DFT results

r²SCAN+rVV10 gives the tetragonal ordered ZnTe$_{0.25}$S$_{0.75}$(102) surface [I$\bar{4}$2m, No. 121] an ionization potential of 6.01 eV.
r²SCAN predicts that the (01-18) surface of NaAgIn2Se4 [R-3m] has an ionization potential of 5.18 eV.